Calculated properties

DFT (r2SCAN) run on HfTi2 (C2/m, #12) finished: V/N = 19.0 Å3/atom
rev-vdW-DF2 run on HfMo2Te8W (Pm, #6) finished: V/N = 26.7 Å3/atom
DFT-PBE run on NiPtSi2 (Pmn21, #31), at a pressure of 6 GPa finished: average DOS within approximately ±0.2 eV of the Fermi level = 0.285 states/eV per atom
vdW-DF-cx run on Li2O6WZr (R3, #146), -1.5% biaxial strain parallel to (0001) (remark: doubtful: the result may have an error that comes from the set-up or the analysis) finished: conduction-band effective mass = 1.15 m_e
DFT-PBE run on paraelectric hexagonal YMnO3 (P63/mmc), +2% biaxial strain in the (10-10) plane, other dimensions held (remark: doubtful: the cells may differ in a second way, such as a distortion that only some of them made, so their differences needn't come from the stated change) finished: strain energy per atom = 4.745 meV/atom, mean in-plane stress σ_∥ (positive = tensile) = 5.561 GPa
MACE-MPA-0 (machine-learned potential) run on PbSeTeZn (P3m1, #156) (remark: without LO-TO splitting) finished: top zone-centre optical mode = 183 cm⁻¹
DFT-PBE run on Ti3Se2O4 (C2), -3% biaxial strain in the (001) plane finished: strain energy per atom = 6.001 meV/atom, mean in-plane stress σ_∥ (positive = tensile) = -1.213 GPa
PET-MAD-S 1.6 (machine-learned potential) run on NbO10Sb2Ta (Pm, #6), -1.2% biaxial strain parallel to (001) finished: V/N = 13.5 Å3/atom
DFT-PBE run on ordered Si0.5Ge0.5O2 (P21, #4), +3% biaxial strain parallel to (001) finished: V/N = 16.9 Å3/atom
DFT-PBEsol run on B2 AlRh, at a pressure of 12 GPa finished: average DOS within approximately ±0.2 eV of the Fermi level = 0.242 states/eV per atom, average v_F = 6.097 10⁵ m/s
DFT-PBEsol run on Co4HfSi4Ti (Cmmm, #65) finished: average DOS within approximately ±0.2 eV of the Fermi level = 0.550 states/eV per atom
DFT-PBEsol run on CoCu2Se4Sn (C2, #5), +3% biaxial strain parallel to (001), zero out-of-plane strain finished: maximum site-projected spin moment = 2.082 μ_B
DFT-PBE run on Li5Sb (R32, #155), +0.8% biaxial strain parallel to (0001) finished: average DOS within approximately ±0.2 eV of the Fermi level = 0.404 states/eV per atom, strain energy per atom = 0.355 meV/atom, mean in-plane stress σ_∥ (positive = tensile) = 0.446 GPa
DFT-PBE run on CuLi3Ni3O8 (R-3m, #166) (remark: doubtful) finished: average DOS within approximately ±0.4 eV of the Fermi level = 0.408 states/eV per atom, spin polarisation in the vicinity of the Fermi level = 66.43 %, maximum site-projected spin moment = 0.800 μ_B
DFT-PBEsol run on TiMoSi4 (F222) finished: V/N = 13.5 Å3/atom
PBE+D2 run on BrCa2ClH2 (P4mm, #99), -1% biaxial strain parallel to (001) finished: theoretical bandgap energy = 3.95 eV
DFT-PBE run on O8Ru3Ti (C2/m, #12), uniaxial [001] strain of -2% finished: average DOS within approximately ±0.4 eV of the Fermi level = 0.715 states/eV per atom
PW91 run on ZrGeO4 (Cmmm) finished: hole conductivity effective mass (directional harmonic mean) = 1.729 m_e
MACE-MPA-0 (machine-learned potential) run on CoNb (Pm-3m, #221), uniaxial [111] strain of +0.5% finished: strain energy per atom = 0.116 meV/atom, uniaxial tensile stress (negative in compression) = 0.516 GPa
DFT-PBEsol run on AlFe2Mo (Fm-3m, #225) (remark: not the ground state; without LO-TO splitting) finished: top zone-centre optical mode = 357 cm⁻¹
DFT-PBE run on La2LuO6Y (Cm, #8) finished: lattice constant a = 13.61 angstrom, b-axis length = 3.824 angstrom, c-axis length = 6.504 angstrom, mass per unit volume = 7.064 g/cc, mean nearest-neighbor separation = 2.293 angstrom, lattice parameter β (conventional cell) = 117.7 deg
MACE-MPA-0 (machine-learned potential) run on B8CrMn (C2/m, #12), uniaxial [100] strain of +1.2% finished: V/N = 7.5 Å3/atom
rVV10 run on ordered W0.5Mo0.5Te2 (P21/m, #11), -2.4% biaxial strain parallel to (001) finished: V/N = 26.3 Å3/atom
DFT-PBE run on NNa2NbO6 (R32, #155) finished: ΔH_f = -1.37 eV atom⁻¹
DFT-PBEsol run on Ga2AlP3 (Cm) finished: hole conductivity effective mass (directional harmonic mean) = 0.303 m_e
SevenNet-l3i5 (machine-learned potential) run on ZrHf3O8 (Cm) finished: bulk elastic modulus = 182 GPa
DFT (r2SCAN) run on β-BMo, at a pressure of 10 GPa finished: longest B–neighbour distance in the first coordination sphere = 1.830 angstrom, dilatation ΔV/V = -2.876 %
DFT-PBEsol run on Sc2InAl2N5 (Immm), +1.5% uniaxial strain along [100] finished: V/N = 10.6 Å3/atom
GW (G₀W₀@PBE) run on c-Na3S4Sb, uniaxial [111] strain of -2% finished: theoretical bandgap energy = 3.37 eV
LAK run on Bi2GeSb2Te7 (P3m1, #156) finished: hole conductivity effective mass (directional harmonic mean) = 0.047 m_e
GW (G₀W₀@PBE) run on zinc-blende AlP finished: theoretical bandgap energy = 2.31 eV [measured: band gap = 2.43 eV]
r²SCAN+rVV10 run on RhCo (P-6m2) finished: theoretical bandgap energy = 0.00 eV